With r2SCAN, we obtain for the (10-14) surface of Ho5S4 (R-3m) a γ_surf of 0.96 J m-2.

With r2SCAN, we obtain for SrPdAl4 (001) (Pmma) a γ_surf of 0.76 J m-2.